Q: What does r2SCAN give for the N dopant at the O site of amorphous Ga-Zn-O with cation ratio Ga:Zn = 2:1 (O site originally coordinated by two Ga at 1.80 and 1.84 Å and one Zn at 2.13 Å) (remark: a learned potential made the glass; not checked against measurements, and a related check on crystals missed; a single hole may be bound too weakly; one site in one model; includes a lasting rearrangement of the glass)?
A: The effective correlation energy U is 0.29 eV.

Q: What does HISS give for a near-interface carbon interstitial in SiO2/4H-SiC(1-100) (d = 0.6 Å into a-SiO2 (interface 2), coordination 1 O + 1 Si for charge +2 and 3 Si for charge -2) (remark: one site in one model; includes a wider rearrangement of the stack; its rebonding leaves an atom further out short of a bond; the defect moves or rebonds away from this site; the same calculation in HSE06 missed its lab check)?
A: The effective correlation energy U (charge -1) is 0.75 eV.

Q: What does r2SCAN give for a near-interface carbon interstitial in Al2O3/4H-SiC(0001) (d = 0.6 Å into a-Al2O3, interface 2 (4H-SiC C face, (000-1)), 1C+1O bonded at charge +2, 1Al+1C+1O bonded at charge -4) (remark: one site in one model; includes a wider rearrangement of the stack; not converged with the cell's size; the same calculation in HSE06 missed its lab check)?
A: The effective correlation energy U (charge -1) is -1.70 eV, the effective correlation energy U (charge -2) is 0.67 eV and the effective correlation energy U (charge -3) is -0.28 eV.

Task: estimate the r2SCAN result for interstitial O in amorphous InGaZnO4 (cooled at 3 K/ps) (at a site where it rests at charge 0 as a peroxide ion, with O bonded to Zn at 2.08 Å, Ga at 2.20 Å, Zn at 2.21 Å, and O bonded to Ga at 1.93 Å, In at 2.20 Å) (remark: a learned potential made the glass; not checked against measurements, and a related check on crystals missed; a single hole may be bound too weakly; one site in one model; includes a lasting rearrangement of the glass).
Answer: effective correlation energy U -0.39 eV

Task: estimate the HISS result for In_Hf point defect close to the interface of amorphous HfO2 on amorphous InGaZn4O7 (site in the amorphous HfO2 film, 6.0 Å off interface 2, CN = 6 (O)) (remark: one site in one model; involves a charge at which the stack's own anions bond to each other; the same calculation in HSE06 missed its lab check).
Answer: effective correlation energy U (charge 0) -0.76 eV

Q: What does HSE06 give for interstitial oxygen near the interface between amorphous ZrO2 and the underlying amorphous SiO2 (0.4 Å from interface 1 on the a-ZrO2 side, q = +2: 1 O + 1 Zr neighbours, q = -2: 1 Si + 1 Zr neighbours) (remark: one site in one model; includes a wider rearrangement of the stack; not converged with the cell's size; this method missed its lab check)?
A: The effective correlation energy U (charge +1) is 0.78 eV, the effective correlation energy U (charge 0) is 0.25 eV and the effective correlation energy U (charge -1) is -0.46 eV.

Task: estimate the HSE06 result for Zn on Hf's site near the interface of amorphous HfO2 on amorphous In3GaZn2O8 (5.4 Å into the amorphous HfO2 from interface 1, at a site bonded to 6 O) (remark: one site in one model; involves a charge at which the stack's own anions bond to each other; this method missed its lab check).
Answer: effective correlation energy U (charge -1) -0.82 eV

Q: What does HISS give for interstitial H near the interface of nitrided SiO2 on Si0.75Ge0.25(110) strained to Si (depth 9.5 Å in Si0.75Ge0.25 (interface 1), 2-fold Si coordination for q = +1, 1-fold for q = -1) (remark: one site in one model; the same calculation in HSE06 missed its lab check)?
A: The effective correlation energy U (charge 0) is -0.41 eV.

Q: What does HSE06 give for an interstitial O2 molecule in amorphous In-Ga oxide (In:Ga = 3:1) (mean over sites beside voids) (remark: a learned potential made the glass; not checked against measurements, and a related check on crystals missed)?
A: The effective correlation energy U is 0.32 eV.

Task: estimate the HISS result for an O vacancy near the interface of Hf0.5Zr0.5O2/SiO2 on Si(001) (0.1 Å into the amorphous SiO2 from interface 2, the first interface of SiO2 with Hf0.5Zr0.5O2, at a site bonded to 1 Hf + 1 Si + 1 Zr) (remark: one site in one model; not converged with the cell's size; the same calculation in HSE06 missed its lab check).
Answer: effective correlation energy U (charge +1) 0.25 eV

Task: estimate the HISS result for a near-interface V_In at the cation-terminated In0.5Ga0.5As(001)/Al2O3 interface (9.3 Å into the In0.5Ga0.5As from interface 2, the lower cation-terminated (001) face of In0.5Ga0.5As against Al2O3, at a site bonded to 4 As) (remark: one site in one model; the defect moves or rebonds away from this site; the same calculation in HSE06 missed its lab check).
Answer: effective correlation energy U (charge +2) -0.48 eV

Q: What does HISS give for interstitial O near the interface of amorphous Al2O3 on amorphous InGaZn4O7 (6.4 Å into the amorphous InGaZn4O7 from interface 2, bonded to 3 In at charge 0, bonded to 3 In at charge -2) (remark: one site in one model; includes a wider rearrangement of the stack; the defect moves or rebonds away from this site; not converged with the cell's size; its depth differs with its charge; the same calculation in HSE06 missed its lab check)?
A: The effective correlation energy U (charge -1) is -1.00 eV.

Q: What does HISS give for O-vacancy defect near the interface of an amorphous ZrO2 film on amorphous Al2O3 (site in the amorphous ZrO2 film, 2.0 Å off interface 1, CN = 3 (Zr)) (remark: one site in one model; not converged with the cell's size; the same calculation in HSE06 missed its lab check)?
A: The effective correlation energy U (charge -1) is 0.22 eV.

Task: estimate the HISS result for vacant O site near the junction of HfSiO4 with the (001) surface of Si (7.4 Å into a-HfSiO4 from interface 2 (lower Si(001)/a-HfSiO4 interface), site bonded to 1 Hf and 1 Si) (remark: one site in one model; not converged with the cell's size; a lower structure may be missing; the same calculation in HSE06 missed its lab check).
Answer: effective correlation energy U (charge +1) -0.39 eV

Task: estimate the HSE06 result for N on O's site near the interface of SiO2 on the polar faces of GaN (1.2 Å into the amorphous SiO2 from interface 2, the N face, (000-1), of GaN against SiO2, at a site bonded to 2 Si) (remark: one site in one model; includes a wider rearrangement of the stack; not converged with the cell's size; this method missed its lab check).
Answer: effective correlation energy U (charge +2) 1.14 eV, effective correlation energy U (charge +1) 2.19 eV and effective correlation energy U (charge 0) -0.94 eV

Q: What does r2SCAN give for a near-interfacial V_Si center in an Al2O3-on-Si(001) stack (Si region, 8.6 Å from its upper (001) boundary with Al2O3 (interface no. 1), 4 Si in the site's first coordination shell) (remark: one site in one model; a nearby site is lower; a lower state of another sort isn't counted; the defect moves or rebonds away from this site; the same calculation in HSE06 missed its lab check)?
A: The effective correlation energy U (charge 0) is 0.36 eV and the effective correlation energy U (charge -1) is 0.41 eV.

Q: What does TASK give for N_O point defect close to the interface of amorphous HfO2 on amorphous InGa3Zn2O8 (0.1 Å deep in the a-InGa3Zn2O8 layer measured from interface 1, bonded to 2 Hf and 1 In) (remark: one site in one model; includes a wider rearrangement of the stack; not converged with the cell's size; the same calculation in HSE06 missed its lab check)?
A: The effective correlation energy U (charge +4) is -0.61 eV and the effective correlation energy U (charge +3) is 1.66 eV.

Q: What does r2SCAN give for N_O point defect close to the interface of amorphous Al2O3 on amorphous InGa3Zn2O8 (site in the amorphous Al2O3 film, 0.7 Å off interface 1, CN = 3 (Al)) (remark: one site in one model; includes a wider rearrangement of the stack; not converged with the cell's size; the same calculation in HSE06 missed its lab check)?
A: The effective correlation energy U (charge 0) is 0.38 eV.

Task: estimate the HISS result for an O vacancy near the interface of Al2SiO5 on GaN(0001) (0.8 Å into the amorphous Al2SiO5 from interface 1, the Ga face, (0001), of GaN against Al2SiO5, at a site bonded to 2 Al + 1 Ga) (remark: one site in one model; a lower structure may be missing; the same calculation in HSE06 missed its lab check).
Answer: effective correlation energy U (charge +1) 0.34 eV

Q: What does r2SCAN+rVV10 give for an O vacancy near the interface of amorphous Al2O3 on monolayer MoS2 (site in the amorphous Al2O3 film, 2.1 Å off interface 1, CN = 3 (Al)) (remark: one site in one model; a nearby site is lower; a lower state of another sort isn't counted; includes a wider rearrangement of the stack; not converged with the cell's size; an unsure charge correction; a lower structure may be missing; the same calculation in HSE06 missed its lab check)?
A: The effective correlation energy U (charge +1) is -0.33 eV.

Q: What does TASK give for O interstitial close to the Si(001)/Si2N2O interface (depth of 4.4 Å in amorphous Si2N2O from interface 1, 2 Si neighbor(s) in charge state 0, 3 Si neighbor(s) in charge state -2) (remark: one site in one model; includes a wider rearrangement of the stack; not converged with the cell's size; the same calculation in HSE06 missed its lab check)?
A: The effective correlation energy U (charge -1) is -2.17 eV.

Q: What does HSE06 give for N on O's site near the interface of amorphous Al2O3 on amorphous InGaZnO4 (2.7 Å into the amorphous InGaZnO4 from interface 2, at a site bonded to 1 Ga + 2 In + 1 Zn) (remark: one site in one model; a nearby site is lower; a lower state of another sort isn't counted; includes a wider rearrangement of the stack; an unsure charge correction; this method missed its lab check)?
A: The effective correlation energy U (charge +2) is 0.61 eV.

Task: estimate the HISS result for vacant O site near the junction of GeO2 with the (111) surface of Ge (site in the amorphous GeO2 film, 2.3 Å off interface 1, CN = 2 (Ge)) (remark: one site in one model; the same calculation in HSE06 missed its lab check).
Answer: effective correlation energy U (charge +1) -0.43 eV

Q: What does HISS give for interstitial O near SiO2-covered polar faces of Al0.25Ga0.75N (0.3 Å into the amorphous SiO2 from interface 2, the N face, (000-1), of Al0.25Ga0.75N against SiO2, bonded to 1 Ga + 1 O + 1 Si at charge +2, bonded to 1 Ga + 1 Si at charge -2) (remark: one site in one model; the defect moves or rebonds away from this site; its depth differs with its charge; the same calculation in HSE06 missed its lab check)?
A: The effective correlation energy U (charge 0) is 3.12 eV.

Task: estimate the HSE06 result for self-trapped holes (a peroxide at charge +2) in amorphous In-Ga oxide (In:Ga = 1:5) (on atoms within several Å of an O site at the top of the valence band, initially bonded to Ga (1.77 Å) and Ga (1.78 Å)) (remark: a learned potential made the glass; not checked against measurements, and a related check on crystals missed; a single hole may be bound too weakly; one site in one model).
Answer: effective correlation energy U -0.52 eV

Q: What does r2SCAN+rVV10 give for an extra oxygen atom in an interstitial position near the boundary between HfO2 (amorphous) and WS2 (monolayer) (0.1 Å into the monolayer WS2 from interface 1, bonded to 1 S at charge 0, bonded to 1 H + 1 Hf at charge -2) (remark: one site in one model; the defect moves or rebonds away from this site; its depth differs with its charge; the same calculation in HSE06 missed its lab check)?
A: The effective correlation energy U (charge -1) is -1.66 eV.

Task: estimate the HISS result for H_i near the interface of Al0.5Ga0.5N grown pseudomorphically on GaN(0001) (2.6 Å into the Al0.5Ga0.5N from interface 2, the N face, (000-1), of GaN against Al0.5Ga0.5N, bonded to 1 Ga + 1 N at charge +1, bonded to 1 Al + 2 Ga at charge -1) (remark: one site in one model; the same calculation in HSE06 missed its lab check).
Answer: effective correlation energy U (charge 0) -1.99 eV

Task: estimate the r2SCAN result for Si_Al point defect close to the interface of amorphous Al2O3 on amorphous SiO2 (site in the amorphous Al2O3 film, 4.9 Å off interface 2, CN = 5 (O)) (remark: one site in one model; includes a wider rearrangement of the stack; the same calculation in HSE06 missed its lab check).
Answer: effective correlation energy U (charge +1) 4.95 eV

Task: estimate the DD-PBE0 result for the molecular O2 interstitial defect in amorphous GaZnO (Ga/Zn = 1/1) (averaged over sites neighbouring voids) (remark: a learned potential made the glass; not checked against measurements, and a related check on crystals missed).
Answer: effective correlation energy U 0.06 eV

Q: What does HSE06 give for interstitial oxygen close to the interface between Al2O3 and GaN(0001) (5.4 Å into the GaN from interface 2, the N face, (000-1), of GaN against Al2O3, bonded to 4 Ga at charge +2, bonded to 2 Ga + 1 N at charge 0) (remark: one site in one model; includes a wider rearrangement of the stack; the defect moves or rebonds away from this site; this method missed its lab check)?
A: The effective correlation energy U (charge +1) is 0.27 eV.

Task: estimate the HISS result for interstitial hydrogen near the interface between amorphous La2O3 and the underlying amorphous SiO2 (charge-dependent bonding (+1: 1 La + 1 O, -1: 3 La), 4.0 Å within a-La2O3 from interface 1) (remark: one site in one model; includes a wider rearrangement of the stack; the H stays a proton, with its electrons on the stack's own atoms; a charge may be bound only by the small cell; the same calculation in HSE06 missed its lab check).
Answer: effective correlation energy U (charge 0) -1.52 eV

Q: What does HISS give for an O vacancy near the interface of amorphous Al2O3 on monolayer WSe2 (site in the amorphous Al2O3 film, 5.5 Å off interface 2, CN = 3 (Al)) (remark: one site in one model; includes a wider rearrangement of the stack; an unsure charge correction; a lower structure may be missing; the same calculation in HSE06 missed its lab check)?
A: The effective correlation energy U (charge +1) is -1.22 eV.